Simulation summary

formula, space group, theory, remark, net spin moment [μ_B/atom]
HgAl2S4, I-4, r2SCAN meta-GGA, -, 0.00
RuNaRb3Br6, R-3c, r2SCAN+rVV10, -, 0.00
Hf2RbP3, P-3m1, r2SCAN meta-GGA, -, 0.00
Mo2NbO8, Cm, r2SCAN+rVV10, -, 0.00
VNi2Sb, Cmcm, r2SCAN meta-GGA, -, 0.00
Nb2CuLi15O15, C2/m, r2SCAN meta-GGA, -, 0.00
Fe5Al3, Im-3m, r2SCAN meta-GGA, -, 1.50
FeMn2KO6, C2/m, r2SCAN+U, the magnetic order is undecided, 0.10
IrTi2O6, P4_2/mnm, DFT (PBEsol), -, 0.04
Sc3Zr3In2, R-3m, r2SCAN meta-GGA, the magnetic order is undecided, 0.00
Al3CoNb2, R-3m, r2SCAN meta-GGA, -, 0.00
AlCdNaP2, P2/m, r2SCAN meta-GGA, -, 0.00
Zr4NbSi4, Pnma, r2SCAN meta-GGA, -, 0.00
ScCuSb, P63mc, DFT (PBEsol), -, 0.00
OsHf2C, R-3m, r2SCAN meta-GGA, -, 0.00
AlCuI4, P-42c, r2SCAN+rVV10, -, 0.00
CaLa4O2N3, R-3m, r2SCAN+rVV10, -, 0.00
Ga3Co, P4_2/mnm, r2SCAN meta-GGA, -, 0.00
Nb3Zr14C16O2, P-3m1, r2SCAN meta-GGA, -, 0.00
TaMgBiO6, P-42_1m, r2SCAN meta-GGA, -, 0.00
LiMgZn2GaO5, C2, r2SCAN meta-GGA, -, 0.00
AlRuFeTa, F-43m, r2SCAN meta-GGA, -, 0.00
BiAgI4, P2/c, r2SCAN+D4, -, 0.00
Ga2ZnP2S, Pmn2_1, r2SCAN meta-GGA, -, 0.00
MoSi2O7, Cc, r2SCAN+U, -, 0.00
Zr2GeSeS4, P2_1/m, r2SCAN meta-GGA, -, 0.00
AlSc4N3, Pmmn, r2SCAN meta-GGA, the magnetic order is undecided, 0.06
WCo2Ru, Cmcm, r2SCAN meta-GGA, -, 0.00
Mg3SiO4F2, P-1, HSE06 hybrid DFT, -, 0.00
Sc5Pd7K5Te19, P3m1, r2SCAN+rVV10, -, 0.00
Pd2B, Pnnm, r2SCAN meta-GGA, -, 0.00
BiIn2O3F3, Pnma, r2SCAN+rVV10, -, 0.00